## Y₂Ba₃O₆ (Cmce)
r2SCAN results
mean surface energy of the equilibrium shape: 0.71 J/m²
share of the equilibrium shape on its main form of face: 41 %
flatness of the equilibrium shape: 1.32
elongation of the equilibrium shape: 1.14
formation energy of a 5 nm particle: -3.115 eV per atom

## Sc₂BiO₂ (I4/mmm)
r2SCAN results
mean surface energy of the equilibrium shape: 0.83 J/m²
share of the equilibrium shape on its main form of face: 41 %
flatness of the equilibrium shape: 1.12
elongation of the equilibrium shape: 1
sphericity of the equilibrium shape: 0.93
formation energy of a 5 nm particle: -2.661 eV per atom

## TiNa₂RbCsO₄ (Ima2)
r2SCAN+rVV10 results
mean surface energy of the equilibrium shape: 0.52 J/m²
flatness of the equilibrium shape: 1.17

## Al₁₄Zr₄Ba₄Te (P2/m)
r2SCAN results
mean surface energy of the equilibrium shape: 0.60 J/m²
share of the equilibrium shape on its main form of face: 51 %
flatness of the equilibrium shape: 2.3
elongation of the equilibrium shape: 1.03
sphericity of the equilibrium shape: 0.81
formation energy of a 5 nm particle: -0.363 eV per atom

## W₃Ta₄As₂ (I4/mmm)
r2SCAN results
mean surface energy of the equilibrium shape: 0.56 J/m²
share of the equilibrium shape on its main form of face: 83 %
flatness of the equilibrium shape: 9.68
elongation of the equilibrium shape: 1
sphericity of the equilibrium shape: 0.45

## Nb₂Mg₂C (P3̄m1), face: (0 0 1)
r2SCAN results
mean surface energy of the equilibrium shape: 1.21 J/m²
share of the equilibrium shape on its main form of face: 49 %
flatness of the equilibrium shape: 2.1
elongation of the equilibrium shape: 1
sphericity of the equilibrium shape: 0.80
formation energy of a 5 nm particle: -0.099 eV per atom

## CsAgZn12Al2 (P-62m)
r2SCAN+rVV10 results
remark: with most of the surface rearranged
mean surface energy of the equilibrium shape: 0.56 J/m²
share of the equilibrium shape on its main form of face: 55 %
flatness of the equilibrium shape: 1.85
elongation of the equilibrium shape: 1
sphericity of the equilibrium shape: 0.84
formation energy of a 5 nm particle: 0.096 eV per atom

## Hg₃Er₂Na₂ (I4/mmm)
r2SCAN+rVV10 results
mean surface energy of the equilibrium shape: 0.50 J/m²
share of the equilibrium shape on its main form of face: 60 %
flatness of the equilibrium shape: 3.19
elongation of the equilibrium shape: 1
sphericity of the equilibrium shape: 0.74
formation energy of a 5 nm particle: -0.272 eV per atom

## TiB (titanium monoboride) (Pnma)
r2SCAN results
mean surface energy of the equilibrium shape: 3.06 J/m²
share of the equilibrium shape on its main form of face: 24 %
flatness of the equilibrium shape: 1.01
elongation of the equilibrium shape: 1.06
sphericity of the equilibrium shape: 0.95
formation energy of a 5 nm particle: -0.637 eV per atom

## Sn₂RbAs₂ (R3̄m)
r2SCAN+rVV10 results
mean surface energy of the equilibrium shape: 0.51 J/m²
flatness of the equilibrium shape: 1.01
elongation of the equilibrium shape: 1
sphericity of the equilibrium shape: 0.93
formation energy of a 5 nm particle: -0.238 eV per atom

## Mg₅Rb₂B₄N₈ (C2/c)
r2SCAN results
mean surface energy of the equilibrium shape: 0.38 J/m²
share of the equilibrium shape on its main form of face: 63 %
flatness of the equilibrium shape: 3.73
formation energy of a 5 nm particle: -0.899 eV per atom

## Hg₂Zr₄C₃ (P3̄m1)
r2SCAN results
mean surface energy of the equilibrium shape: 1.31 J/m²
share of the equilibrium shape on its main form of face: 47 %
flatness of the equilibrium shape: 1.59
elongation of the equilibrium shape: 1
sphericity of the equilibrium shape: 0.83
formation energy of a 5 nm particle: -0.606 eV per atom

## AlB2-type MgB2 (P6/mmm), face: (0 0 1)
r2SCAN+rVV10 results
mean surface energy of the equilibrium shape: 2.17 J/m²
share of the equilibrium shape on its main form of face: 41 %
flatness of the equilibrium shape: 1.13
elongation of the equilibrium shape: 1
sphericity of the equilibrium shape: 0.96
formation energy of a 5 nm particle: -0.026 eV per atom

## LiSn2As2 (R-3m)
r2SCAN+rVV10 results
mean surface energy of the equilibrium shape: 0.65 J/m²
share of the equilibrium shape on its main form of face: 35 %
flatness of the equilibrium shape: 1.17
elongation of the equilibrium shape: 1
sphericity of the equilibrium shape: 0.95
formation energy of a 5 nm particle: -0.187 eV per atom

## Pb₃Zr₁₀B₁₆ (P3m1)
r2SCAN results
mean surface energy of the equilibrium shape: 0.63 J/m²

## LiInN (P-3m1)
r2SCAN results
mean surface energy of the equilibrium shape: 0.73 J/m²
share of the equilibrium shape on its main form of face: 64 %
flatness of the equilibrium shape: 1.38
elongation of the equilibrium shape: 1
sphericity of the equilibrium shape: 0.83
formation energy of a 5 nm particle: -0.267 eV per atom